Formula & Space group & System & Theory & Remark & Result & measured \\
\hline
wolframite-type ScTaO4 & - & substitutional silver impurity at the scandium site (AgSc), 1 in every 4 substituted & PBEsol & - & energy of substitution 10.38 eV & - \\
C2 Ge1 Nb4 Si1 & P-6m2, #187 & - & vdW-DF & - & electronic DOS in a window of about ±0.4 eV centered on the Fermi energy 0.397 states/eV per atom & - \\
MgIrZn & C2/m & neutral Ir-on-Mg antisite, 36-atom cell & HSEsol & - & electronic DOS in a window of about ±0.4 eV centered on the Fermi energy 0.387 states/eV per atom & - \\
B4 Nb3 & Immm, #71 & (100) face, film thickness 4.7 Å & r2SCAN & - & surface energy per unit area 3.33 J/m^2 & - \\
Mo3 Nb4 V2 & P-3m1, #164 & (0001) face, film thickness 16.3 Å & MS-B86bl & - & WF 3.83 eV & - \\
monoclinic HfO2 & P21/c & (110) surface, 7.2 Å film & HSE12 & - & electron affinity 1.52 eV & HfO2 (phase not stated): electron affinity = 2.7 eV \\
Al3 Mn4 Ta1 & P4/mmm, #123 & (110) face, film thickness 4.2 Å & r2SCAN & doubtful & electronic DOS in a window of about ±0.2 eV centered on the Fermi energy 0.772 states/eV per atom; spin polarization near EF -20.82 % & - \\
Nb2 S8 Sn1 Ti1 & C2, #5 & - & LDA & - & electronic DOS in a window of about ±0.4 eV centered on the Fermi energy 0.447 states/eV per atom & - \\
Rh2 Sn1 Y1 & I4/mmm, #139 & (100) face, film thickness 11.1 Å & LDA & doubtful: it includes the strain energy of another functional's geometry & surface energy per unit area 1.46 J/m^2 & - \\
Pd3Al & P4/mbm & Si substituting for Al, 1 in 8 & HSE06 & doubtful: it includes the strain energy of another functional's geometry & energy of substitution 0.47 eV & - \\
Ag3 Cu2 Pt1 & Cm, #8 & - & PET-OMAD-S (machine-learned potential) & - & shear sound speed (polycrystalline) 1.865 km/s; ΘD (elastic) 256.3 K & - \\
Ta6FeIr & Pm-3 & - & PBEsol & - & E_form -0.28 eV per atom & - \\